- Pb₃S₂Se(11-20) surface [P-3m1, No. 164], 8.4 Å thick film: WC (remark: doubtful: it includes the strain energy of another functional's geometry) surface energy 0.36 J/m²
- MgZnO₂(10-10) surface [R-3m, No. 166], 3.5 Å thick film: PBE surface energy 1.40 J/m²
- baddeleyite-type TaNO(001) surface, 7.7 Å thick film: SevenNet-0 (machine-learned potential) surface energy 1.43 J/m²
- TaGe2 [Fddd], (001) surface, 4.4 Å film: PBE (remark: doubtful: it includes the strain energy of another functional's geometry) surface energy 1.46 J/m²